r2SCAN run on Al₂SiO₅ (space group Cmcm) finished: mass density = 3.657 g/cm³, mean nearest-neighbour distance = 1.774 Å, unit cell dimension a = 3.528 Å, b-axis lattice constant = 9.180 Å, cell length c = 9.086 Å, shortest Al nearest-neighbor distance = 1.807 Å [observed: Al2SiO5 (andalusite, Pnnm): density = 3.2 g/cm³]